First-principles data

[PBEsol (partly with r2SCAN force constants) + T-matrix and Boltzmann transport] α-Ga2O3 (space group R-3c), gallium vacancies, charge state -3, free-carrier scattering neglected, defect concentration 1 × 10²⁰ cm⁻³ (remark: the same calculation in r2SCAN missed its lab check on dopants that give free carriers; the defect's scattering is probably a little low; the change in the bonds probably reaches beyond the atoms calculated; a lower structure may have been missed; this charge state may not be the stable one): mean defect-induced phonon scattering rate at 1.5 THz = 3.2 ns⁻¹, mean defect-induced phonon scattering rate at 2 THz = 10 ns⁻¹, mean defect-induced phonon scattering rate at 3 THz = 90 ns⁻¹, mean defect-induced phonon scattering rate at 4 THz = 110 ns⁻¹, mean defect-induced phonon scattering rate at 6 THz = 130 ns⁻¹, mean defect-induced phonon scattering rate at 8 THz = 200 ns⁻¹
[r2SCAN+rVV10//rev-vdW-DF2] SiClI_ads → SiI_ads + Cl_ads on silicon-terminated TaSi2(10-12) (remark: not checked against measurements): surface reaction energy ΔE, each adsorbate in its own cell = -0.86 eV
[LDA on r2SCAN+rVV10 geometries] 180° domain wall on the (10-10) plane in wurtzite Al0.870La0.130N, zigzag inversion domain wall IDB*, one random distribution of the alloying elements, 216 sites in the model (remark: not checked against measurements; the walls aren't all flat): areal energy density of the domain wall = 196 mJ/m², mean barrier for sideways motion of the flat domain wall by one step = 537 mJ/m²
[r2SCAN with half a core hole] amorphous oxide with a metal composition of In:Ga:Zn = 3:1:1, O atom (neighbours Zn at 1.96 Å (which has 4 O), Zn at 2.06 Å (5 O), In at 2.08 Å (5 O), Zn at 2.14 Å (4 O)), defect-free, melt-quenched sample 4, broadened by 1 eV, energy scale aligned to the experimental peak of ZnO (remark: such values missed their lab check; a learned potential made the glass): oxygen K-edge XAS onset (0.25 Mb cross-section threshold) = 530.93 eV, absorption-weighted mean photon energy ⟨E⟩ at the O K edge from 528 to 548 eV = 538.68 eV, O K-edge XAS peak position (1st of 3 peaks) = 534.6 eV, O K-edge NEXAFS peak energy (2nd peak out of 3) = 537.3 eV, O K-edge absorption peak energy (3rd of 3 peaks) = 544.5 eV
[optB88-vdW//r2SCAN+rVV10] bare Cu(111), inhibitor layer of butylamine (bound by BuNH2 → C4H10N* + ½ H2), 1.48 nm² cell (remark: r2SCAN+rVV10 missed its lab check on layers' densities and losses; the full layer is unfavourable at 200 °C and 100 Pa): reaction energy per newly adsorbed molecule as the surface density rises from 5.4 to 6.1 molecules/nm² = -0.22 eV, reaction energy per newly adsorbed molecule as the surface density rises from 6.1 to 6.7 molecules/nm² = 2.57 eV
[RPBE//rev-vdW-DF2] the reaction CH4* → CH3* + H* on Ru(0001) precovered with 6.9 CH3 per nm², 1.02 nm² cell (remark: the reactant is unbound in this method, so this means little): Ea from the adsorbed reactant = 1.21 eV
[RPBE + defect scattering theory] Nb (space group Im-3m), V on Nb's site (remark: it's magnetic in only some functionals): residual resistivity per atomic percent in the dilute limit = 0.283 μΩ cm per at.%
[PBEsol on HSE06 geometries] α-Al2O3 (space group R-3c), N in an interstitial position (N_i), charge 0, spin 1/2, about C1 symmetry, nucleus: Al with 6 O at 1.72 to 1.98 Å, 2.51 Å from the atom with the most spin (remark: the isotropic part lacks core polarization): isotropic hyperfine parameter a for ²⁷Al = 13.8 MHz, axial part b of the aluminum-27 hyperfine interaction (A∥ = A_iso + 2b) = 2.92 MHz